First-principles data

| compound | symmetry | case | functional | result |
|---|---|---|---|---|
| IrPdCoFe | Pmmm | - | SevenNet-0 (machine-learned potential) | volume 13.1 Å³ per atom |
| Ca3PSb | Pmm2 | -1.5% biaxial strain in the (010) plane | PBEsol | lowest optical phonon at the zone centre (negative if imaginary) 61.72 cm⁻¹ |